Simulation summary

alpha-Al2O3 in R-3c, Zn on Al's site next to interstitial Cu, in its lowest form at each charge; hybrid DFT (HSE06) (remark: the supercell may bias an open shell's anisotropy; not checked against measurements); defect level E(+1/0) − Ev, hydrostatic strain with ΔV/V₀ = -1.5% 3.225 eV; defect level E(+1/0) − Ev, hydrostatic strain with ΔV/V₀ = +1.5% 3.186 eV; Fermi level above EV at which the stable charge state changes between +1 and 0, with -2% biaxial strain in the (001) plane 3.426 eV; Fermi level above EV at which the stable charge state changes between +1 and 0, with +2% biaxial strain in the (001) plane 2.738 eV; thermodynamic transition level (+1/0) relative to the valence band maximum, uniaxial stress along [100] giving -1% strain, energetically preferred orientation 3.265 eV; thermodynamic transition level (+1/0) relative to the valence band maximum, uniaxial stress along [100] giving +1% strain, energetically preferred orientation 3.154 eV
cubic zinc telluride, tellurium divacancy, minimum-energy configuration at every charge state; hybrid DFT (HSE06) (remark: not checked against measurements); defect level E(+2/0) − Ev, hydrostatic strain with ΔV/V₀ = -1.5% 1.048 eV; defect level E(+2/0) − Ev, hydrostatic strain with ΔV/V₀ = +1.5% 1.248 eV; defect level (+2/0) above Ev with -2% biaxial strain in the (001) plane, in the energetically preferred orientation 0.907 eV; thermodynamic transition level (+2/0) relative to the valence band maximum, uniaxial stress along [110] giving -1% strain, energetically preferred orientation 1.055 eV; thermodynamic transition level (+2/0) relative to the valence band maximum, uniaxial stress along [110] giving +1% strain, energetically preferred orientation 1.152 eV
beta-Ga2O3 in C2/m, Ca on Ga's site next to interstitial Ga, in its lowest form at each charge; hybrid DFT (HSE06) (remark: not checked against measurements); defect level E(+2/0) − Ev, hydrostatic strain with ΔV/V₀ = -1.5% 4.085 eV; defect level E(+2/0) − Ev, hydrostatic strain with ΔV/V₀ = +1.5% 3.863 eV; Fermi level above EV at which the stable charge state changes between +2 and 0, with -2% biaxial strain in the (001) plane 4.366 eV; Fermi level above EV at which the stable charge state changes between +2 and 0, with +2% biaxial strain in the (001) plane 3.554 eV; (+2/0) charge transition level above the VBM at -1% strain under uniaxial stress along [100] 4.021 eV; (+2/0) charge transition level above the VBM at +1% strain under uniaxial stress along [100] 3.922 eV
cubic gallium(III) arsenide, Mg replacing Ga complexed with O replacing As, minimum-energy configuration at every charge state; hybrid DFT (HSE06); defect level E(0/-1) − Ev, hydrostatic strain with ΔV/V₀ = -1.5% 1.215 eV; defect level (0/-1) above Ev with -2% biaxial strain in the (001) plane, in the energetically preferred orientation 1.068 eV; thermodynamic transition level (0/-1) relative to the valence band maximum, uniaxial stress along [110] giving -1% strain, energetically preferred orientation 1.163 eV; thermodynamic transition level (0/-1) relative to the valence band maximum, uniaxial stress along [110] giving +1% strain, energetically preferred orientation 1.193 eV
4H-SiC in P63mc, F on C's site next to Ga on Si's site, in its lowest form at each charge; hybrid DFT (HSE06) (remark: not checked against measurements); defect level E(+2/0) − Ev, hydrostatic strain with ΔV/V₀ = -1.5% 1.597 eV; defect level E(+2/0) − Ev, hydrostatic strain with ΔV/V₀ = +1.5% 1.578 eV; Fermi level above EV at which the stable charge state changes between +2 and 0, with -2% biaxial strain in the (001) plane 1.368 eV; Fermi level above EV at which the stable charge state changes between +2 and 0, with +2% biaxial strain in the (001) plane 1.595 eV; thermodynamic transition level (+2/0) relative to the valence band maximum, uniaxial stress along [100] giving -1% strain, energetically preferred orientation 1.457 eV; thermodynamic transition level (+2/0) relative to the valence band maximum, uniaxial stress along [100] giving +1% strain, energetically preferred orientation 1.550 eV
monoclinic hafnia in P2_1/c, no. 14, Ba replacing Hf complexed with Sr replacing Hf, minimum-energy configuration at every charge state; hybrid DFT (HSE06) (remark: the pair may not be bound; its two charges lie on unlike sites or axes; not checked against measurements); defect level E(-2/-4) − Ev, hydrostatic strain with ΔV/V₀ = -1.5% 2.162 eV; defect level E(-2/-4) − Ev, hydrostatic strain with ΔV/V₀ = +1.5% 2.319 eV; Fermi level above EV at which the stable charge state changes between -2 and -4, with -2% biaxial strain in the (001) plane 2.468 eV; Fermi level above EV at which the stable charge state changes between -2 and -4, with +2% biaxial strain in the (001) plane 2.148 eV; (-2/-4) charge transition level above the VBM at -1% strain under uniaxial stress along [100] 2.207 eV; (-2/-4) charge transition level above the VBM at +1% strain under uniaxial stress along [100] 2.291 eV
HfSiO4 in I41/amd, Co on Hf's site, in its lowest form at each charge; hybrid DFT (HSE06) (remark: the supercell may bias an open shell's anisotropy; not checked against measurements); defect level E(0/-1) − Ev, hydrostatic strain with ΔV/V₀ = -1.5% 0.891 eV; defect level E(0/-1) − Ev, hydrostatic strain with ΔV/V₀ = +1.5% 0.897 eV; Fermi level above EV at which the stable charge state changes between 0 and -1, with -2% biaxial strain in the (001) plane 0.841 eV; Fermi level above EV at which the stable charge state changes between 0 and -1, with +2% biaxial strain in the (001) plane 0.973 eV; thermodynamic transition level (0/-1) relative to the valence band maximum, uniaxial stress along [100] giving -1% strain, energetically preferred orientation 0.880 eV; thermodynamic transition level (0/-1) relative to the valence band maximum, uniaxial stress along [100] giving +1% strain, energetically preferred orientation 0.915 eV
wurtzite BeO in P63mc, B on Be's site next to F on O's site, in its lowest form at each charge; hybrid DFT (HSE06) (remark: not checked against measurements); defect level E(0/-1) − Ev, hydrostatic strain with ΔV/V₀ = -1.5% 7.825 eV; defect level E(0/-1) − Ev, hydrostatic strain with ΔV/V₀ = +1.5% 7.594 eV; Fermi level above EV at which the stable charge state changes between 0 and -1, with -2% biaxial strain in the (001) plane 7.937 eV; Fermi level above EV at which the stable charge state changes between 0 and -1, with +2% biaxial strain in the (001) plane 7.288 eV; thermodynamic transition level (0/-1) relative to the valence band maximum, uniaxial stress along [100] giving -1% strain, energetically preferred orientation 7.824 eV; thermodynamic transition level (0/-1) relative to the valence band maximum, uniaxial stress along [100] giving +1% strain, energetically preferred orientation 7.695 eV
α-quartz SiO2 in P3221, S on O's site next to Zr on Si's site, in its lowest form at each charge; hybrid DFT (HSE06) (remark: the supercell may bias an open shell's anisotropy; depends on the cell's size; not checked against measurements); defect level E(+2/+1) − Ev, hydrostatic strain with ΔV/V₀ = -1.5% 1.513 eV; defect level E(+2/+1) − Ev, hydrostatic strain with ΔV/V₀ = +1.5% 1.439 eV; Fermi level above EV at which the stable charge state changes between +2 and +1, with -2% biaxial strain in the (001) plane 1.473 eV; Fermi level above EV at which the stable charge state changes between +2 and +1, with +2% biaxial strain in the (001) plane 1.479 eV; thermodynamic transition level (+2/+1) relative to the valence band maximum, uniaxial stress along [100] giving -1% strain, energetically preferred orientation 1.470 eV; thermodynamic transition level (+2/+1) relative to the valence band maximum, uniaxial stress along [100] giving +1% strain, energetically preferred orientation 1.541 eV
baddeleyite (zirconium dioxide), Nb replacing Zr complexed with Sr replacing Zr, minimum-energy configuration at every charge state; hybrid DFT (HSE06) (remark: the supercell may bias an open shell's anisotropy; its two charges lie on unlike sites or axes; not checked against measurements); defect level E(-1/-2) − Ev, hydrostatic strain with ΔV/V₀ = -1.5% 4.287 eV; defect level E(-1/-2) − Ev, hydrostatic strain with ΔV/V₀ = +1.5% 4.238 eV; Fermi level above EV at which the stable charge state changes between -1 and -2, with +2% biaxial strain in the (001) plane 4.078 eV; (-1/-2) charge transition level above the VBM at -1% strain under uniaxial stress along [100] 4.303 eV; (-1/-2) charge transition level above the VBM at +1% strain under uniaxial stress along [100] 4.202 eV
rutile germania, Si replacing Ge complexed with an O vacancy, minimum-energy configuration at every charge state; hybrid DFT (HSE06) (remark: not checked against measurements); defect level E(+2/0) − Ev, hydrostatic strain with ΔV/V₀ = -1.5% 2.709 eV; defect level E(+2/0) − Ev, hydrostatic strain with ΔV/V₀ = +1.5% 2.721 eV; Fermi level above EV at which the stable charge state changes between +2 and 0, with -2% biaxial strain in the (001) plane 2.849 eV; Fermi level above EV at which the stable charge state changes between +2 and 0, with +2% biaxial strain in the (001) plane 2.629 eV; (+2/0) charge transition level above the VBM at -1% strain under uniaxial stress along [100] 2.737 eV; (+2/0) charge transition level above the VBM at +1% strain under uniaxial stress along [100] 2.705 eV
wurtzite AlN in P63mc, Mg on Al's site next to Zr on Al's site, in its lowest form at each charge; hybrid DFT (HSE06) (remark: its two charges lie on unlike sites or axes; not checked against measurements); defect level E(+1/0) − Ev, hydrostatic strain with ΔV/V₀ = -1.5% 0.206 eV; defect level E(+1/0) − Ev, hydrostatic strain with ΔV/V₀ = +1.5% 0.244 eV; Fermi level above EV at which the stable charge state changes between +1 and 0, with -2% biaxial strain in the (001) plane 0.325 eV; Fermi level above EV at which the stable charge state changes between +1 and 0, with +2% biaxial strain in the (001) plane 0.113 eV; thermodynamic transition level (+1/0) relative to the valence band maximum, uniaxial stress along [100] giving -1% strain, energetically preferred orientation 0.245 eV; thermodynamic transition level (+1/0) relative to the valence band maximum, uniaxial stress along [100] giving +1% strain, energetically preferred orientation 0.196 eV